With r2SCAN+rVV10, we obtain for the band of the torsion of CH3 bonded to N (one mode per cell) at the reacting site after the step N-H* + Hf(NEtMe)4 → N-Hf(NEtMe)3* + HNEtMe on α-cristobalite SiO2(101) with 4.9 NH2 per nm² (1.6 nm² cell) (remark: one of several forms of this termination; the product may have lower forms) a proportion of the band due to the named motion of 40 %.
Calculations on the band of the antisymmetric deformation of SiH3 bonded to Si (mixed with the antisymmetric deformation of SiH3 bonded to Ge; 2 modes per cell) at the reacting site after the step Si2H6(g) → SiH3* + SiH3* (at the two atoms of one dimer (bare Si and bare Ge)) on Si(001)-(2×1) surface terminated with hydrogen except at the reaction site (cell area 2.4 nm²) with r2SCAN+rVV10 (remark: not checked against measurements; this method's intensities are noisy on Si and Ge, and weak ones by twofold or more; the product may have lower forms) yield an IR band intensity per simulation cell (electric field along the surface normal) of 2.6 km/mol.
Calculations on Cu-for-Mo substitution at the CSL interface of tetragonal MoSi2(110) and TiN(111) (Ti-terminated) (one solute per 0.71 nm² of interface, lattice-matched at 4:9 surface cells with a 0.1° twist, mismatch strain of 0.9% and 0.6% taken up by TiN) with r²SCAN (remark: this method missed its lab check; an idealized interface, with no sites tried inside the TiN; the conductor would break within itself first) yield a change in Griffith work of interfacial separation per solute atom (Rice-Wang, negative if embrittling), solute on the TiN fracture surface of 0.75 eV and a change in interfacial work of separation ΔW_sep per area, solute on the TiN side after fracture of 0.17 J/m^2.
Calculations on a (001)-oriented surface of monoclinic CuAl intermetallic (space group C2/m, no. 12) (outer planes as cut: Cu/Cu/Al/Al at depths of 0.0/0.1/1.3/1.5 Å, axes: 12.1 × 4.1 × 6.9 Å) with optB88-vdW//rev-vdW-DF2 (remark: not checked against measurements) yield a work function φ of 4.64 eV.
With r2SCAN+rVV10, we obtain for monoclinic ZrO2, space group P21/c, with Al on 6.25% and Ta on 6.25% of cation sites (epitaxially strained to the (001) plane of the polar phase at -2% biaxial strain, in its own lowest-energy orientation, single Zr28Al2Ta2O64 SQS) an Al effective coordination number of 5.5, an average bond distance of Al to its bonded neighbors of 1.939 Å, a Zr effective coordination number of 6.6, an average bond distance of Zr to its bonded neighbors of 2.121 Å, a Ta effective coordination number of 6.6 and an average bond distance of Ta to its bonded neighbors of 2.029 Å.
Calculations on m-HfO2 (P21/c) (coherent with the (101) plane of the polar phase at +2% biaxial strain, in its own most stable orientation) with LDA (remark: not checked against measurements) yield a minimum pseudocubic lattice parameter of 4.949 Å, a middle pseudocubic lattice parameter of 5.036 Å and a longest pseudocubic axis of 5.077 Å.
With r2SCAN+rVV10, we obtain for lanthanum-doped tetragonal ZrO2 (space group P42/nmc) with La on 6.25% of its cation sites and compensating vacancies on 1.56% of its O sites (unstressed, disorder represented by a single Zr30La2O63 quasirandom cell) a La effective coordination number of 7.2, an average bond distance of La to its bonded neighbors of 2.415 Å, a Zr effective coordination number of 6.6, an average bond distance of Zr to its bonded neighbors of 2.152 Å, an O effective coordination number of 3.3 and an average bond distance of O to its bonded neighbors of 2.160 Å.
With DD-r2SCAN, we obtain for a substitutional Bi impurity at the Ga site (BiGa) in beta-Ga2O3 (ground-state structure at each charge state q) (remark: not checked against measurements) a relaxation volume of the defect with charge 0 of 16.7 Å3, a slope of the defect formation energy versus biaxial strain in the (001) plane (tensile positive) for charge state 0 of -318 meV/% and a strain derivative of the defect formation energy under uniaxial tension along [100], charge state 0 of -63 meV/%.